Formula & Space group & Case & experiment & Method & Result \\
\hline
InZnI$_3$ & C2/m & - & - & evGW0@r2SCAN & theoretical smallest direct gap 4.421 eV; 50th-percentile optical transition energy 7.223 eV \\
Mg$_2$Cd$_2$ZnTe$_5$ & Imm2 & - & - & PBEsol & theoretical smallest direct gap 1.290 eV \\
MgCd$_2$SSe$_2$ & Cmc2$_1$ & - & - & r2SCANh & theoretical smallest direct gap 2.595 eV \\
3R-silver gallium oxide & - & uniaxial strain ε = +1.6% along [0001] & unstrained AgGaO2 (β, Pna21): band gap 2.1 eV & DSH & theoretical smallest direct gap 3.664 eV \\